{"compound": "karelianite (O3V2)", "system": "+2% (11-20) biaxial strain, out-of-plane dimension fixed", "method": "DFT-r2SCAN", "remark": "doubtful; without LO-TO splitting", "highest zone-center phonon [cm⁻¹]": 528}
{"compound": "CN4Rb4Si", "space_group": "C2/m, monoclinic", "system": "using the K4SiCN4 cell parameters", "method": "DFT-r2SCAN", "remark": "without LO-TO splitting", "highest zone-center phonon [cm⁻¹]": 2009}
{"compound": "C11b AlCr2", "space_group": "I4/mmm, tetragonal", "system": "[100] axis strained uniaxially by -2%", "method": "PET-OMat-S (machine-learned potential)", "remark": "without LO-TO splitting", "highest zone-center phonon [cm⁻¹]": 375}
{"compound": "B19 TiAu", "space_group": "Pmma", "system": "-3% biaxial strain in the (100) plane, other dimensions held", "method": "DFT-PBEsol", "remark": "without LO-TO splitting", "highest zone-center phonon [cm⁻¹]": 271}
{"compound": "Sr3Ag2Mg2P4", "space_group": "P-3m1", "method": "DFT-r2SCAN", "remark": "without LO-TO splitting", "highest zone-center phonon [cm⁻¹]": 345}
{"compound": "In2SSeTe", "space_group": "Cc, monoclinic", "method": "SevenNet-l3i5 (machine-learned potential)", "remark": "without LO-TO splitting", "highest zone-center phonon [cm⁻¹]": 289}
{"compound": "AlAs2B6P5", "space_group": "R3m, rhombohedral", "method": "DFT-PBEsol", "remark": "without LO-TO splitting", "highest zone-center phonon [cm⁻¹]": 782}
{"compound": "Ca4O9Ta2", "space_group": "P6_3/m, hexagonal", "method": "DFT-PBEsol", "remark": "without LO-TO splitting", "highest zone-center phonon [cm⁻¹]": 807}
{"compound": "Ag2Al", "space_group": "Cm, monoclinic", "method": "DFT-r2SCAN", "remark": "without LO-TO splitting", "highest zone-center phonon [cm⁻¹]": 256}
{"compound": "Br6Pb2Sn", "space_group": "R-3m, rhombohedral", "system": "at p = 1 GPa", "method": "rVV10", "remark": "without LO-TO splitting", "highest zone-center phonon [cm⁻¹]": 159}
{"compound": "Ba2CoGa", "space_group": "R3m, rhombohedral", "method": "DFT-HSE06", "remark": "without LO-TO splitting", "highest zone-center phonon [cm⁻¹]": 165}
{"compound": "Ag3H2F", "space_group": "I4/mmm", "method": "SevenNet-0 (machine-learned potential)", "remark": "without LO-TO splitting", "highest zone-center phonon [cm⁻¹]": 1422}
{"compound": "Al3V2", "space_group": "P4/m, tetragonal", "method": "DFT-HSE06", "remark": "without LO-TO splitting", "highest zone-center phonon [cm⁻¹]": 397}
{"compound": "Cd3PBr2Cl", "space_group": "Pm", "method": "PET-OMAD-S (machine-learned potential)", "remark": "without LO-TO splitting", "highest zone-center phonon [cm⁻¹]": 354}
{"compound": "CNRuTi", "space_group": "Amm2, orthorhombic", "method": "DFT-PBEsol", "remark": "without LO-TO splitting", "highest zone-center phonon [cm⁻¹]": 672}
{"compound": "NbNi2", "space_group": "Cmcm, orthorhombic", "system": "(001) biaxial strain, ε = -0.8%", "method": "DFT-PBEsol", "remark": "without LO-TO splitting", "highest zone-center phonon [cm⁻¹]": 251}
{"compound": "Pt3Si2Zr", "space_group": "P6/mmm, hexagonal", "system": "using the ZrCo3Si2 cell parameters", "method": "PET-OMat-S (machine-learned potential)", "remark": "without LO-TO splitting", "highest zone-center phonon [cm⁻¹]": 659}
{"compound": "AgPt7", "space_group": "Fm-3m, cubic", "method": "DFT-PBEsol", "remark": "without LO-TO splitting", "highest zone-center phonon [cm⁻¹]": 218}
{"compound": "Cu2MnSSe3Sn", "space_group": "Cm, monoclinic", "method": "MACE-MPA-0 (machine-learned potential)", "remark": "without LO-TO splitting", "highest zone-center phonon [cm⁻¹]": 274}
{"compound": "In2La3Zn", "space_group": "P4/mmm, tetragonal", "method": "WC", "remark": "without LO-TO splitting", "highest zone-center phonon [cm⁻¹]": 132}
{"compound": "Cs2Li4AsSb", "space_group": "Pmm2", "method": "DFT-PBEsol", "remark": "without LO-TO splitting", "highest zone-center phonon [cm⁻¹]": 432}
{"compound": "CGe3Si2", "space_group": "P3m1, trigonal", "system": "(10-10) biaxial strain, ε = -1%", "method": "SevenNet-0 (machine-learned potential)", "remark": "without LO-TO splitting", "highest zone-center phonon [cm⁻¹]": 683}
{"compound": "Br2Cl2Cs2Sn", "space_group": "I4/mmm, tetragonal", "method": "DFT-PBEsol", "remark": "without LO-TO splitting", "highest zone-center phonon [cm⁻¹]": 122}
{"compound": "Sb2Se2Te", "space_group": "R3m", "system": "+1.2% uniaxial strain along [1-100]", "method": "r2SCAN+D3(BJ)", "remark": "without LO-TO splitting", "highest zone-center phonon [cm⁻¹]": 194}
{"compound": "ordered Mg0.5Zn0.5Te", "space_group": "I-42d, tetragonal", "system": "+1% (110) biaxial strain, out-of-plane dimension fixed", "method": "DFT-PBEsol", "remark": "without LO-TO splitting", "highest zone-center phonon [cm⁻¹]": 249}
{"compound": "WO3", "space_group": "P4/nmm", "system": "+1.5% shear strain between [001] and [110]", "method": "DFT-PBEsol", "remark": "without LO-TO splitting", "highest zone-center phonon [cm⁻¹]": 1034}
{"compound": "CdS2Sn", "space_group": "P3m1, trigonal", "method": "DFT-PBEsol", "remark": "without LO-TO splitting", "highest zone-center phonon [cm⁻¹]": 297}
{"compound": "BaCe2Se3", "space_group": "P-3m1", "method": "MACE-MPA-0 (machine-learned potential)", "remark": "without LO-TO splitting", "highest zone-center phonon [cm⁻¹]": 161}
{"compound": "Zn2CdHgS3Se", "space_group": "Pm", "system": "-1.2% biaxial strain in the (001) plane", "method": "DFT-PBEsol", "remark": "without LO-TO splitting", "highest zone-center phonon [cm⁻¹]": 320}
{"compound": "HgPb3Se3Te", "space_group": "R3m, rhombohedral", "system": "at p = 4 GPa", "method": "DFT-r2SCAN", "remark": "without LO-TO splitting", "highest zone-center phonon [cm⁻¹]": 155}
{"compound": "Br2I2OTe", "space_group": "C2/m, monoclinic", "method": "rVV10", "remark": "without LO-TO splitting", "highest zone-center phonon [cm⁻¹]": 188}
{"compound": "Be5Zr", "space_group": "P6/mmm, hexagonal", "method": "DFT-PBEsol", "remark": "without LO-TO splitting", "highest zone-center phonon [cm⁻¹]": 702}